First-principles data

[rev-vdW-DF2] formation of Mo(OH)Cl* and NH* from Mo(NH)(OH)Cl* on the Mo/N-terminated (001) facet of β-phase Mo₂N (remark: a much lower path may exist): transition-state Mo–N bond length for the bond being broken = 2.56 angstrom, magnitude of the imaginary vibrational wavenumber at the saddle point, slab kept rigid = 122 cm-1, net Bader charge of the adsorbate at the transition state = -1.23 e, change in forward activation energy on including zero-point energy = -0.03 eV
[rev-vdW-DF2] Mo(CO)(NO)* dissociation into Mo(CO)* and NO* on Mo(321): transition-state Mo–N bond length for the bond being broken = 2.68 angstrom, magnitude of the imaginary vibrational wavenumber at the saddle point, slab kept rigid = 167 cm-1, net Bader charge of the adsorbate at the transition state = -2.18 e, change in forward activation energy on including zero-point energy = -0.03 eV
[rev-vdW-DF2] reaction Mo((CH3)3CN)2(N(CH3)2)2* → Mo((CH3)3CN)2(N(CH3)2)* + N(CH3)2* on Si-terminated tetragonal MoSi2(112) precovered with 15.7 Si per nm², A = 1.65 nm² (remark: the surface itself rearranges; the layer rearranges into a lower form than its reference; the search may have missed a lower arrangement of the layer; the layer is metastable): transition-state Mo–N bond length for the bond being broken = 3.08 angstrom, magnitude of the imaginary vibrational wavenumber at the saddle point, slab kept rigid = 53 cm-1, net Bader charge of the adsorbate at the transition state = -1.14 e, change in forward activation energy on including zero-point energy = 0.00 eV